crystal & case & functional & remark & EA (bulk band edge, mean of both faces) [eV] \\
\hline
a free-standing (010) film of 6 cation layers cut from polar orthorhombic (Pmn21) HfO2 & indexed on a 3.4 × 5.1 × 3.8 Å cell, with 2 H2O taken up on each face per 26 Å² cell & r2SCAN+rVV10 & not checked against measurements; sensitive to the arrangement of H; the k-mesh can miss a band edge & 1.67 \\